Within scalar-relativistic r2SCAN, an isolated pair of neutral Ti and Ru atoms (lowest electronic state found, spin-unrestricted) is found to have an expectation value of S² (1.2 Å apart) of 0.00, an expectation value of S² (1.3 Å apart) of 0.13, an expectation value of S² (1.4 Å apart) of 0.16, an expectation value of S² (1.5 Å apart) of 0.13 and an expectation value of S² (1.6 Å apart) of 0.00.

Within scalar-relativistic r2SCAN, the La + Hf system (two neutral atoms in free space) (lowest-lying state found, unrestricted orbitals) is found to have an expectation value of S² (0.4 Å apart) of 0.75, an expectation value of S² (0.45 Å apart) of 0.75, an expectation value of S² (0.5 Å apart) of 0.75, an expectation value of S² (0.6 Å apart) of 0.75, an expectation value of S² (0.7 Å apart) of 1.79 and an expectation value of S² (0.8 Å apart) of 0.98.

Within scalar-relativistic r2SCAN, the C + F system (two neutral atoms in free space) (lowest-lying state found, unrestricted orbitals) is found to have an expectation value of S² (0.25 Å apart) of 3.75, an expectation value of S² (0.3 Å apart) of 3.75, an expectation value of S² (0.35 Å apart) of 0.75, an expectation value of S² (0.4 Å apart) of 0.75, an expectation value of S² (0.45 Å apart) of 0.75 and an expectation value of S² (0.5 Å apart) of 0.75.

Within scalar-relativistic r2SCAN, an isolated pair of neutral Br and Lu atoms (lowest electronic state found, spin-unrestricted) is found to have an expectation value of S² (0.35 Å apart) of 0.00, an expectation value of S² (0.4 Å apart) of 0.00, an expectation value of S² (0.45 Å apart) of 0.00, an expectation value of S² (0.5 Å apart) of 0.00, an expectation value of S² (0.6 Å apart) of 0.00 and an expectation value of S² (0.7 Å apart) of 0.00.

the Rh + I system (two neutral atoms in free space) (lowest-lying state found, unrestricted orbitals) was studied in scalar-relativistic r2SCAN, where its expectation value of S² (0.8 Å apart) equals 0.00, its expectation value of S² (0.9 Å apart) equals 0.00, its expectation value of S² (1 Å apart) equals 0.00, its expectation value of S² (1.1 Å apart) equals 0.00, its expectation value of S² (1.2 Å apart) equals 0.00 and its expectation value of S² (1.3 Å apart) equals 2.00.

the Ni + Se system (two neutral atoms in free space) (lowest-lying state found, unrestricted orbitals) was studied in scalar-relativistic r2SCAN, where its expectation value of S² (0.25 Å apart) equals 0.00, its expectation value of S² (0.3 Å apart) equals 0.00, its expectation value of S² (0.35 Å apart) equals 2.00, its expectation value of S² (0.4 Å apart) equals 2.00, its expectation value of S² (0.45 Å apart) equals 6.00 and its expectation value of S² (0.5 Å apart) equals 0.00.

the N + Hg system (two neutral atoms in free space) (lowest-lying state found, unrestricted orbitals) was studied in scalar-relativistic r2SCAN, where its expectation value of S² (1.8 Å apart) equals 3.77, its expectation value of S² (2 Å apart) equals 3.77, its expectation value of S² (2.2 Å apart) equals 3.77 and its expectation value of S² (2.4 Å apart) equals 3.77.

the In + Bi system (two neutral atoms in free space) (lowest-lying state found, unrestricted orbitals) was studied in scalar-relativistic r2SCAN, where its expectation value of S² (1.5 Å apart) equals 0.00, its expectation value of S² (1.6 Å apart) equals 0.00, its expectation value of S² (1.8 Å apart) equals 0.00, its expectation value of S² (2 Å apart) equals 0.00, its expectation value of S² (2.2 Å apart) equals 2.01 and its expectation value of S² (2.4 Å apart) equals 2.01.